Computed values

crystal & space group & case & theory & remark & theoretical band gap [eV] & experiment \\
\hline
WNb2S3Se3 & P3m1 & - & LDA & - & 0.00 & - \\
Sb2S7 & P-1, no. 2 & -3% (001) biaxial strain & HSE06+D3(BJ) & - & 1.83 & - \\
IrSbTe & P2_1/c, no. 14 & - & HSE06 & - & 0.45 & - \\
Zn7S5SeTe & R3m, no. 160 & ε_[0001] = +1%, uniaxial & HSE06 & - & 1.12 & - \\
Ca4Bi4O8IBr3 & Cm, no. 8 & -1.5% (010) biaxial strain & HSE06 & - & 4.07 & - \\
Sc4CSeS2 & Cmme, no. 67 & - & r2SCAN+D3(BJ)-ATM & - & 0.00 & - \\
WPt4 & I4/m & - & HISS & - & 0.00 & - \\
Te2SbAsCl2 & Cm & on the lattice of Te2BiAsCl2 & DD-PBE0+SOC & doubtful: the k-points may have missed a band edge, or a crossing of bands & 0.92 & - \\
Zr2TiSe3Te3 & P3m1, no. 156 & - & HSE06 & - & 0.00 & - \\
IrAl2 & Fm-3m, no. 225 & +2% axial strain along [111] at fixed cross-section & SCAN & - & 0.00 & - \\
Pt3Nb2S8 & P-3m1, no. 164 & - & B1WC & - & 2.42 & - \\
NbTe2 & P63/mmc & +1% biaxial strain in the (0001) plane & HSE06+D3(BJ) & - & 0.00 & unstrained NbTe2 (phase not stated): band gap = 0 eV (metallic, no gap) \\
MgHfBi & P4/nmm & - & HSE06 & - & 0.00 & - \\
Pd5Ag2As & I4/mmm, no. 139 & -0.75% (110) biaxial strain & r2SCAN & - & 0.00 & - \\
W3MoO12 & I4mm, no. 107 & at a pressure of 9 GPa & HSE06 & - & 1.52 & - \\
Mg2Co2Ga3 & C2/m, no. 12 & +2% (001) biaxial strain & MVS & - & 0.00 & - \\